Computed values

Crystal & Method & Electron binding energy of occupied level 1, numbered downward from the highest with degenerate levels taken together [eV] & Electron binding energy of occupied level 2, numbered downward from the highest with degenerate levels taken together [eV] & Electron binding energy of occupied level 3, numbered downward from the highest with degenerate levels taken together [eV] & Electron binding energy of occupied level 4, numbered downward from the highest with degenerate levels taken together [eV] & Electron binding energy of occupied level 5, numbered downward from the highest with degenerate levels taken together [eV] & Electron binding energy of occupied level 6, numbered downward from the highest with degenerate levels taken together [eV] \\
\hline
gaseous pyrrolidine & G0W0@ωB97X-D3(BJ)//ωB97X-D3(BJ) & 9.1 & 11.8 & 12.3 & 12.7 & 13.1 & 14.9 \\